DFT results

Formula & Case & Method & Remark & Adsorption energy before reaction (negative if bound) [eV] \\
\hline
dried amorphous SiO2, with strained, exposed Si and 1.4 free OH per nm² & reaction O-H* + SiH3(NiPr2) → O-SiH3* + HNiPr2 (first ligand exchange), 1.45 nm² cell & rev-vdW-DF2//r2SCAN+rVV10 & not checked against measurements; a more strongly bound state lies off this path; may bind too strongly, as part of the slab is held; one patch of a glass that a learned potential made; the gas binds more strongly elsewhere, from where a barrier would be higher & -0.86 \\